Computed values

| Crystal | Space group | Case | Theory | Remark | Result |
|---|---|---|---|---|---|
| V$_{5}$Ru$_{4}$Pt | P4/mmm, #123 | - | BEEF-vdW | - | electronic density of states near the Fermi level (within about 0.2 eV) 1.423 states/eV per atom; spin polarization around the Fermi energy 43.95 %; maximum spin magnetic moment on a single atom 1.121 Bohr magnetons |
| CrSiO3 | Pmma, orthorhombic | on the lattice of ZnSiO3 | r²SCAN+rVV10 | - | electron effective mass 0.55 m_0 |
| MnCoNi4 | Pmmm | - | GGA-PBEsol | - | magnetic moment per atom 0.96 μ_B/atom |
| CuGaTi$_{2}$O$_{6}$ | R3, #146 | - | HSE06 | - | calculated bandgap 2.11 eV |
| CClN | Pmmn, #59 | - | r²SCAN | doubtful | electron effective mass 1.00 m_0 |
| C5H8Se3 | C2/c | - | LDA | - | hole effective mass m$_{h}$* harmonically averaged over directions 2.182 m_0 |
| AgCuAuSn | Pmmm, #47 | - | PET-OMat-S (machine-learned potential) | - | modulus of rigidity (Hill average) 15.26 GPa; E$_{Hill}$ 43.30 GPa; Poisson's ratio (Hill) 0.419; aggregate compressional wave velocity V$_{P}$ 3.104 km s⁻¹; polycrystalline transverse sound velocity 1.161 km s⁻¹; elastic Debye temperature θ$_{D}$ 150.1 K |
| Bi$_{2}$RuAlO$_{6}$ | R$\bar{3}$m, #166 | constrained to the Bi$_{2}$RuFeO$_{6}$ lattice | PBEsol+U | - | electronic density of states near the Fermi level (within about 0.2 eV) 0.338 states/eV per atom; spin polarization around the Fermi energy -91.99 %; maximum spin magnetic moment on a single atom 0.799 Bohr magnetons |